{"compound": "monoclinic Sn₅Te₆", "space_group": "#12", "system": "In_Sn (site 1 of 3), 1/15 substitution", "method": "optB88-vdW", "remark": "doubtful: it includes the strain energy of another functional's geometry", "substitution energy E_sub [eV]": -0.09}